optB88-vdW on rev-vdW-DF2 geometries predicts that an ordered monolayer of the carboxylic acid C12H24O3 (R-COOH → RCOO* + ½ H2, R = 11-hydroxyundecyl) on unmodified cobalt (0001) (3.81 molecules/nm², 1 per cell) (remark: not checked against measurements; noisy by about 0.05 eV) has a work function of the uncoated surface of 5.23 eV. rev-vdW-DF2 gives an ordered monolayer of the thiol C2H6S (R-SH → RS* + ½ H2, R = ethyl) on unmodified iridium (111) (5.24 molecules/nm², 1 per cell) (remark: not checked against measurements) a work function of the uncoated surface of 5.79 eV. optB88-vdW on rev-vdW-DF2 geometries gives an ordered monolayer of the carboxylic acid C12H22O2 (R-COOH → RCOO* + ½ H2, R = undec-10-enyl) on bare TiN(100) (4.48 molecules per nm², 2 per cell) (remark: not checked against measurements; noisy by about 0.05 eV) a work function of the uncoated surface of 3.19 eV. BEEF-vdW on rev-vdW-DF2 geometries gives an ordered monolayer of the amine C4H11N (R-NH2 → RNH2*, R = butyl) on bare CoSi2(111), ending in a Si-Co-Si trilayer (5.47 molecules per nm², 2 per cell) (remark: not checked against measurements) a work function of the uncoated surface of 5.36 eV. r²SCAN+rVV10 on rev-vdW-DF2 geometries gives an ordered monolayer of the thiol C11H25NS (R-SH → RS* + ½ H2, R = 11-aminoundecyl) on bare Cu(100) (4.51 molecules per nm², 2 per cell) (remark: not checked against measurements) a work function of the uncoated surface of 4.65 eV. optB88-vdW on rev-vdW-DF2 geometries predicts that an ordered monolayer of the carboxylic acid C7H6O2 (R-COOH → RCOO* + ½ H2, R = phenyl) on uncoated RuAl(110) substrate (3.19 molecules/nm², 2 per cell) (remark: not checked against measurements; r2SCAN+rVV10's magnetism here may be an artefact; noisy by about 0.05 eV) has a work function of the uncoated surface of 4.92 eV.